First-principles data

Compound & Symmetry & Theory & Remark & Calculated band gap [eV] \\
\hline
AgMn(PO4)2 & C2/m & GW (G0W0 from r²SCAN) & - & 1.69 \\
Y5V2O12 & C2/m & HSE06 hybrid DFT & - & 1.70 \\
C28H20N6 & P-1 & HSE06 hybrid DFT & - & 2.51 \\
CsRb2Ag2Cl7 & I4/mmm & HSE06 hybrid DFT & - & 0.00 \\
NaCuHfSeS2 & Cmcm & HSE06 hybrid DFT & - & 1.24 \\
CaSc4Ag5 & P4/mmm & r2SCAN meta-GGA & - & 0.00 \\
C10H18 & P21/c & r²SCAN+rVV10 & - & 4.92 \\
La5Sb & Cmmm & r2SCAN meta-GGA & - & 0.00 \\
InSn2S3 & Immm & r2SCAN meta-GGA & - & 0.00 \\
CsUV3O11 & P21/c & HSE06 hybrid DFT & - & 3.38 \\
CaZrSe3 & P63/mmc & HSE06 hybrid DFT & - & 0.00 \\
Cs2AgCl2F2 & Cmce & r²SCAN+rVV10 & - & 0.81 \\
BiCrSe2 & R-3m & HSE06 hybrid DFT & - & 0.00 \\
CdSnSbAs & I212121 & HSE06 hybrid DFT & - & 0.11 \\
K6OSe2 & P-3m1 & HSE06 hybrid DFT & - & 2.82 \\
K2Np2O7 & Imma & r2SCAN meta-GGA & - & 1.48 \\
Tl2NdTbSe4 & P2/m & HSE06 hybrid DFT & 4f levels left out & 1.59 \\
Sc3RuPt2Ge3 & Amm2 & r2SCAN meta-GGA & - & 0.00 \\
InTiPSe5 & C2/m & HSE06 hybrid DFT & - & 0.74 \\
VNi2Cu & P4/mmm & r2SCAN meta-GGA & - & 0.00 \\
CaCu2O4 & I41/amd & r2SCAN meta-GGA & - & 0.90 \\
rock-salt PrBi & - & r²SCAN+rVV10 & 4f levels left out & 0.00 \\
Mg2Pd3In & P-3m1 & r2SCAN meta-GGA & - & 0.00 \\
Sr3Ca3SnS8 & R-3m & HSE06 hybrid DFT & - & 2.09 \\
Tl2Cu3FeTe4 & C222 & HSE06 hybrid DFT & - & 0.59 \\
Cs2TlInI6 & R-3 & r²SCAN+rVV10 & - & 1.36 \\
BaMoAsO6 & P312 & HSE06 hybrid DFT & - & 2.20 \\
C4N4S4Cl2 & Pbca & r²SCAN+rVV10 & - & 1.21 \\
Ca5Pt4Au & P4/mmm & r2SCAN meta-GGA & - & 0.00 \\
Y3CBr5 & P-1 & HSE06 hybrid DFT & - & 0.88 \\
RbNa2BeF6 & C2/c & HSE06 hybrid DFT & - & 3.57 \\
CaMg2ZnF8 & Cmmm & HSE06 hybrid DFT & - & 8.17 \\